amorphous SiO2 with 4.1 OH per nm², Mo(CO)6 adsorbed on a full inhibitor layer of butyltrihydroxysilane (bound by Si(nBu)(OH)3 + H* → SiC4H11O2* + H2O; 2.8 per nm²), less one molecule per cell,, 1.45 nm² cell, gas at 10 Pa
functional: transition-state theory on optB88-vdW//r²SCAN+rVV10
remark: not checked against measurements; one patch of a glass that a learned potential made; the slab has a lower form; with estimated vibrations
log₁₀ of the equilibrium fractional surface coverage of the undissociated molecule at 250 °C, reactions excluded: -3.3

isolated neutral As–Br atom pair, different orbitals for different spins, lowest state found
functional: scalar-relativistic r²SCAN
mean-square total spin ⟨S²⟩ at a distance of 0.25 Å: 2.00
mean-square total spin ⟨S²⟩ at a distance of 0.3 Å: 0.00
mean-square total spin ⟨S²⟩ at a distance of 0.35 Å: 0.00
mean-square total spin ⟨S²⟩ at a distance of 0.4 Å: 0.00
mean-square total spin ⟨S²⟩ at a distance of 0.45 Å: 0.00
mean-square total spin ⟨S²⟩ at a distance of 0.5 Å: 0.00

O vacancy holding one H in amorphous In-Ga oxide (In:Ga = 1:1)
functional: HSE06 (relaxed in HSE06)
remark: a learned potential made the glass; not checked against measurements
site-to-site standard deviation of the H incorporation energy into the vacancy from H2 gas, per H, q = 0 (empty) and q = +1 (filled), EF at the CBM: 0.42 eV
site-to-site standard deviation of the H incorporation energy into the vacancy from H2 gas, per H, q = +2 (empty) and q = +1 (filled), EF at the CBM: 0.49 eV

reaction Rh(acac)(CO)2* → Rh(acac)(CO)* + CO* on Rh(211), acac: acetylacetonate
functional: r²SCAN+rVV10//rev-vdW-DF2
remark: this method puts whole depositions too far uphill; the slab's lower magnetic state isn't used
surface reaction energy ΔE, each adsorbate in its own cell: -0.26 eV